- h-BN in P63/mmc, interstitial Co: DD-RSH-CAM nearest-neighbour Co–N distance, charge state +2 2.22 Å, nearest-neighbour Co–N distance, charge state +1 2.26 Å, nearest-neighbour Co–B distance, charge state 0 2.14 Å, nearest-neighbour Co–B distance, charge state -1 1.96 Å
- AlN, Co-for-Al substitution: DD-RSH-CAM nearest-neighbour Co–N distance, charge state +1 1.88 Å, Co displacement from the ideal lattice site, charge state +1 0.13 Å, nearest-neighbour Co–N distance, charge state 0 1.93 Å, Co displacement from the ideal lattice site, charge state 0 0.02 Å, nearest-neighbour Co–N distance, charge state -1 2.03 Å, Co displacement from the ideal lattice site, charge state -1 0.01 Å
- ordered Ga<sub>0.125</sub>Al<sub>0.875</sub>N in Cm, Co-for-Al substitution, alloy with ordered site occupancy, 2a crystallographic site with 4 adjacent nitrogen atoms, 1.90 Å away on average: HSE06 hybrid DFT nearest-neighbour Co–N distance, charge state +1 1.88 Å, Co displacement from the ideal lattice site, charge state +1 0.00 Å, nearest-neighbour Co–N distance, charge state 0 1.93 Å, Co displacement from the ideal lattice site, charge state 0 0.01 Å, nearest-neighbour Co–N distance, charge state -1 2.01 Å, Co displacement from the ideal lattice site, charge state -1 0.02 Å
- ScAl7N8 in Cm, Co on Al's site, an ordered alloy, on the 2a site with 4 N neighbours at a mean 1.91 Å: HSE06 hybrid DFT nearest-neighbour Co–N distance, charge state -2 2.01 Å, Co displacement from the ideal lattice site, charge state -2 0.21 Å
- YAl<sub>3</sub>N<sub>4</sub> in Cm, Co in an interstitial position, chemically ordered alloy: HSE06 hybrid DFT nearest-neighbour Co–N distance, charge state +3 1.92 Å, nearest-neighbour Co–N distance, charge state +2 1.95 Å, nearest-neighbour Co–N distance, charge state +1 1.81 Å, nearest-neighbour Co–N distance, charge state 0 1.83 Å, nearest-neighbour Co–N distance, charge state -1 1.95 Å
- Si2ON2 in Cmc21, interstitial Co: r2SCAN meta-GGA (remark: this charge state isn't settled) nearest-neighbour Co–N distance, charge state -1 1.93 Å
- InN, Co-for-In substitution: DD-RSH-CAM nearest-neighbour Co–N distance, charge state 0 1.99 Å, Co displacement from the ideal lattice site, charge state 0 0.01 Å